| Formula | Space group | Functional | Result |
|---|---|---|---|
| ThRhGa | P-62m | r2SCAN | λ 0.46; percentage of the electron-phonon coupling constant λ from the three lowest branches 19 %; T_c 0.55 K; superconducting critical temperature T_c (anisotropic calculation) 0.56 K; critical temperature T_c estimated with McMillan's equation 0.63 K; Allen–Dynes T_c 0.64 K |
| NaBa3NbO6 | R-3c | r2SCAN | Fröhlich polaron binding energy E_p (hole) 407 meV; Fröhlich binding energy for electrons 205 meV |